Computed values

crystal & system & method & remark & infrared intensity (per cell, field normal to the surface) [km/mol] \\
\hline
(101)-oriented alpha-cristobalite SiO₂ with 4.9 Q3 Si-OH surface sites per nm² & band of the O-H stretch of OH bonded to Si (one mode per cell) at the reacting site after the step O-SiMe3* + MoO2Cl2 → O-MoO2Cl* + SiMe3Cl (earlier: SiMe3(NMe2) binds at O-H and loses NMe2 as HNMe2), cell area 1.6 nm² & PBEsol & not checked against measurements; the product may have lower forms & 42 \\